compound, symmetry, case, theory, remark, only stable charge state [e]
wurtzite GaN, P63mc, B on Ga's site next to O on N's site, HSE06, shallow levels aren't counted, 1
diamond cubic silicon, -, (N_Si + Bi_Si) complex, HSE06, shallow levels aren't counted, 0